formula & space group & system & theory & Seebeck coefficient (1e+18 cm⁻³ doping, 900 K) [μV K⁻¹] & Seebeck coefficient (1e+19 cm⁻³ doping, 900 K) [μV K⁻¹] & Seebeck coefficient (1e+20 cm⁻³ doping, 900 K) [μV K⁻¹] & Seebeck coefficient (1e+21 cm⁻³ doping, 900 K) [μV K⁻¹] \\
\hline
Bi2Ca2O2S3 & C2/m, no. 12 & holes & HSE06 with spin–orbit coupling & 641 & 444 & 252 & 107 \\